Cu2GeTe3 (Imm2) / r²SCAN+rVV10 / adhesion energy per unit area on Zn(0001) calculated with r2SCAN+rVV10: 1.17 J/m^2
alpha-titanium aluminum carbide 312 / r²SCAN+rVV10 / adhesion energy per unit area on Zn(0001) calculated with r2SCAN+rVV10: 3.32 J/m^2 / Wad/W_coh with Zn(0001) (r²SCAN+rVV10): 2.791
Cu6InGe (P-6m2), partner: Zn(0001) / r²SCAN+rVV10 / adhesion energy per unit area on Zn(0001) calculated with r2SCAN+rVV10: 2.09 J/m^2 / Wad/W_coh with Zn(0001) (r²SCAN+rVV10): 1.76
trigonal Ti6Ga2H (P-3m1, no. 164), partner: Zn(0001), face: (0 0 1) / r²SCAN+rVV10 / adhesion energy per unit area on Zn(0001) calculated with r2SCAN+rVV10: 2.61 J/m^2 / Wad/W_coh with Zn(0001) (r²SCAN+rVV10): 2.196
orthorhombic Ti2WSi6 (C222, no. 21), partner: Zn(0001), face: (0 1 1) / r²SCAN+rVV10 / adhesion energy per unit area on Zn(0001) calculated with r2SCAN+rVV10: 2.16 J/m^2 / Wad/W_coh with Zn(0001) (r²SCAN+rVV10): 1.816
HgNi2Se3 (P-3m1) / r²SCAN+rVV10 / adhesion energy per unit area on Zn(0001) calculated with r2SCAN+rVV10: 0.97 J/m^2 / Zn(0001) interface energy σ_int from r2SCAN+rVV10: 0.11 J/m^2 / Wad/W_coh with Zn(0001) (r²SCAN+rVV10): 0.819
hexagonal CoGa2Al6 (P-62m, no. 189) / r²SCAN+rVV10 / adhesion energy per unit area on Zn(0001) calculated with r2SCAN+rVV10: 1.51 J/m^2 / Zn(0001) interface energy σ_int from r2SCAN+rVV10: 0.19 J/m^2 / Wad/W_coh with Zn(0001) (r²SCAN+rVV10): 1.269
tetragonal Hf5Te4 (I4/m, no. 87) / r²SCAN+rVV10 / adhesion energy per unit area on Zn(0001) calculated with r2SCAN+rVV10: 0.98 J/m^2 / Zn(0001) interface energy σ_int from r2SCAN+rVV10: 0.36 J/m^2 / Wad/W_coh with Zn(0001) (r²SCAN+rVV10): 0.819